First-principles data

Formula & Symmetry & Case & Functional & Remark & Result \\
\hline
BaSrAg4Sn2S4Se4 & P2 & - & SCAN+rVV10 & - & hole mass (harmonic mean over directions) 0.406 m_e \\
HfSSe & C2/c & sheet, 1 layer & r2SCAN+D3(BJ) & - & hole mass (harmonic mean over directions) 0.239 m_e \\
ordered Mg₀.₅Zn₀.₅CN₂ & I2₁2₁2₁ & - & mBJ & doubtful & hole mass (harmonic mean over directions) 2.634 m_e \\
PtS₂Cl₂ & C2/m & - & HISS & doubtful & hole mass (harmonic mean over directions) 0.453 m_e \\
ordered GeS₀.₅Se₀.₅ & Pmc2₁ & two-dimensional (2D) nanosheet, 3-layer & LDA & - & hole mass (harmonic mean over directions) 0.218 m_e \\
ordered In₀.₅Ga₀.₅S₀.₅Se₀.₅ & Pmn2₁ & - & HLE16 & - & hole mass (harmonic mean over directions) 0.658 m_e \\
LiTaCoGa & F4̄3m & - & mBEEF & - & hole mass (harmonic mean over directions) 0.452 m_e \\
HfPt₂S₃Se₃ & Cm & two-dimensional (2D) nanosheet, 2-layer & r2SCAN+D3(BJ) & - & hole mass (harmonic mean over directions) 0.246 m_e \\
Cs₃H₂F & Immm & - & r2SCAN+D3(BJ)-ATM & doubtful & hole mass (harmonic mean over directions) 1.204 m_e \\
CaMnF6 & Fm-3m & - & r2SCAN & doubtful & hole mass (harmonic mean over directions) 5.508 m_e \\
ordered Ba₁.₅Ca₀.₅PdO₃ & C2 & - & PBEsol & doubtful & hole mass (harmonic mean over directions) 1.972 m_e \\
SrMg3ZnO5 & Cm & - & PBEsol & doubtful & hole mass (harmonic mean over directions) 2.148 m_e \\
ordered K₀.₂₅Rb₀.₇₅LiTe & I4mm & - & HSE06 & doubtful & hole mass (harmonic mean over directions) 0.792 m_e \\
As4O2Se3S & Cm & - & rev-vdW-DF2 & - & hole mass (harmonic mean over directions) 0.654 m_e \\
PbGaF₅ & C2/c & - & HLE17 & - & hole mass (harmonic mean over directions) 2.875 m_e \\
RbSnCl2I & P-1 & - & PBEsol & doubtful & hole mass (harmonic mean over directions) 0.340 m_e \\
Hf₂SnS₅Se & Cm & - & r2SCAN+D3(BJ) & doubtful & hole mass (harmonic mean over directions) 0.514 m_e \\
Cs₂InBr₃Cl₂ & Cm & - & r2SCAN & doubtful: two programs disagree under PBEsol & hole mass (harmonic mean over directions) 1.650 m_e \\
Na₃SbO₄ & P4₁22 & - & r2SCAN & doubtful & hole mass (harmonic mean over directions) 7.056 m_e \\
U₃WN₈ & Pm3̄m & - & PBEsol & - & hole mass (harmonic mean over directions) 1.424 m_e; shear modulus (Hill average) 64.08 GPa; Young's modulus (Hill average) 178.9 GPa; highest zone-centre vibration of the computed cell 719.2 cm⁻¹; Poisson's ratio (Hill average) 0.396 \\
ordered BeMg₂Te₁.₅SeS₀.₅ & Cm & - & PBEsol & - & hole mass (harmonic mean over directions) 0.448 m_e; energy of mixing from BeMg2Te2Se and BeMg2SeS2 in the Cm structure -6.105 meV/atom \\
Ba₄GeBr₄ & C2/m & - & rev-vdW-DF2 & doubtful & hole mass (harmonic mean over directions) 0.615 m_e \\
Te₂Se & P6₃mc & two-dimensional (2D) nanosheet, 2-layer & r2SCAN+D4 & - & hole mass (harmonic mean over directions) 1.067 m_e \\
ordered Ba₁.₅Sr₀.₅SnO₄ & Amm2 & - & PBEsol & doubtful & hole mass (harmonic mean over directions) 1.414 m_e \\
Cd5HgS3Se3 & Cm & - & LDA & doubtful: the gap is so narrow that the bands may be inverted & hole mass (harmonic mean over directions) 0.107 m_e \\
ordered CaMg₀.₅Hg₁.₅O₃ & C2/m & - & r2SCAN & - & hole mass (harmonic mean over directions) 1.285 m_e; shear modulus (Hill average) 20.61 GPa; Young's modulus (Hill average) 57.22 GPa; highest zone-centre vibration of the computed cell 669.1 cm⁻¹; energy of mixing from MgHgO2 and CaHgO2 in the R-3m structure 16.07 meV/atom; Poisson's ratio (Hill average) 0.388 \\
CsHF2 & C2/m & - & optPBE-vdW & doubtful & hole mass (harmonic mean over directions) 3.533 m_e \\
ordered Cs₀.₃₇₅Na₀.₆₂₅Te & Cm & - & PBEsol & doubtful: the cells may differ in a second way, such as a distortion that only some of them made, so their differences needn't come from the stated change & hole mass (harmonic mean over directions) 0.578 m_e \\
CsLiCu2Br4 & I222 & - & PBEsol & - & hole mass (harmonic mean over directions) 1.511 m_e; shear modulus (Hill average) 4.02 GPa; Young's modulus (Hill average) 10.63 GPa; Poisson's ratio (Hill average) 0.324; longitudinal speed of sound in a polycrystal 1.976 km/s \\
ScBi3Se4TeS & Cm & - & r2SCAN+rVV10 & - & hole mass (harmonic mean over directions) 0.466 m_e; energy of mixing from Bi4Se4TeS and Sc4Se4TeS in the C2/m structure 3.010 meV/atom \\
ScIn3GaN5 & R3m & - & PBEsol & - & hole mass (harmonic mean over directions) 0.530 m_e; shear modulus (Hill average) 53.78 GPa; Young's modulus (Hill average) 143.6 GPa; elastic constant C11 236.0 GPa; elastic constant C12 105.7 GPa \\
ordered Cs₀.₇₅Na₀.₂₅Te & Immm & - & r2SCAN & - & hole mass (harmonic mean over directions) 1.039 m_e \\